According to DFT-r2SCAN, a C vacancy near the interface of SiO2 on 4H-SiC(1-100) (5.6 Å into the 4H-SiC from interface 1, at a site bonded to 4 Si) (remark: one site in one model; shallow levels aren't counted) has a stable charge state at the CBM of 4H-SiC of -2 e.